- InAl₂B₃N₆ [Cm], neutral native B interstitial (Bᵢ), cell size N_atoms = 36: WC (remark: doubtful: the moment doesn't fit the electron count, so bands are partly filled on this k-mesh) net spin moment of the cell 0.545 μB, largest spin moment on one atom 0.055 μB
- NiAl2O4 [I41/amd], As substituting for Al, 1 in 8: HSE06 hybrid DFT density of states within about 0.4 eV of the Fermi level 0.000 states/eV per atom, net spin moment of the cell 8 μB, largest spin moment on one atom 1.726 μB